Calculated properties

WC predicts that beta-Co(001) (slab thickness = 20.8 Å) has a near-Fermi-level density of states (DOS, window half-width ≈ 0.2 eV) of 1.142 states/eV per atom, a spin polarization around the Fermi energy of -72.79 % and a max. atomic spin moment m_s of 1.841 μB.
PBEsol gives a (110)-oriented surface of damiaoite (PtIn2) (slab thickness = 11.3 Å) a near-Fermi-level density of states (DOS, window half-width ≈ 0.2 eV) of 0.461 states/eV per atom.